DFT results

| crystal | space group | system | theory | result |
|---|---|---|---|---|
| Cu3TaS2Te2 | Cmm2 | +1.5% uniaxial strain along [010] | HISS+SOC | calculated smallest direct gap 2.756 eV |
| tetragonal TiSnO4 | I-4m2 | +4.5% equibiaxial strain in (001) | DFT-HSE06 | calculated smallest direct gap 4.066 eV |
| tetragonal KTaAs2 | I-42d | - | evGW0@r2SCAN | calculated smallest direct gap 1.363 eV |
| Y2CN2O2 | P63/mmc | +2.25% uniaxial strain along [0001] | AM05 | calculated smallest direct gap 4.136 eV |
| monoclinic CO2 | C2 | biaxially strained by -3% in the (001) plane, cell otherwise fixed | DD-r2SCANH | calculated smallest direct gap 12.92 eV |
| trigonal Cd3Hg3S4Se2 | P3m1 | - | DFT-HSE06 | calculated smallest direct gap 0.583 eV; hole effective mass mh* harmonically averaged over directions 0.231 m_e |
| Pb3SnS4 | Amm2 | - | optB86b-vdW | calculated smallest direct gap 0.877 eV |
| tetragonal AgAlSnSe4 | I-4 | - | DD-RSH-CAM | calculated smallest direct gap 2.448 eV |
| monoclinic AlB3SbAs3 | Pm | - | DFT-HSE06 | calculated smallest direct gap 1.121 eV; hole effective mass mh* harmonically averaged over directions 0.273 m_e |
| orthorhombic ordered Cs0.5K0.5S | Imm2 | - | HSEsol | calculated smallest direct gap 2.922 eV |
| Cu3AlGa2O6 | C2/m | - | HISS | calculated smallest direct gap 3.838 eV |
| tetragonal Ba4Hf3O10 | I4/mmm | +1.5% shear deformation between [100] and [001] | DD-r2SCANH+SOC | calculated smallest direct gap 6.217 eV |
| trigonal MgCd2O3 | P-3m1 | +0.75% equibiaxial strain in (0001) | N12 | calculated smallest direct gap 0.857 eV |
| rhombohedral RbBiS2 | R3m | - | evGW0@r2SCAN | calculated smallest direct gap 2.674 eV |
| SrMgPO4F | C2/c | on the lattice of CaMgPO4F | DFT-PBEsol | calculated smallest direct gap 5.986 eV |
| rhombohedral HfSn3S8 | R-3m | at the lattice parameters of TiSn3S8 | DFT-HSE06 | calculated smallest direct gap 1.606 eV |